First-principles data

We ran PBEsol on tetragonal lithium barium gallium phosphide (LiBaGaP₂) (No. 119) (+2% uniaxial deformation along [001]) and found that its average strain perpendicular to the loading direction is -0.414 %.

When CsSbP2O8 (P-3) (-1.6% uniaxial strain along [0001]) is calculated with HSE06@PBE, the theoretical band-gap energy is 5.03 eV.

We ran MACE-MPA-0+D3(BJ) (machine-learned potential) on HfZrGe2O8 (I-4) and found that its mean atomic volume is 10.5 Å³/atom.

When rhombohedral ordered In₀.₅Al₁.₅O₃ (No. 146) is calculated with SevenNet-0+D3(BJ) (machine-learned potential), the wavenumber of the lowest-lying optical phonon at the Brillouin zone centre (negative if imaginary) is 168.7 1/cm.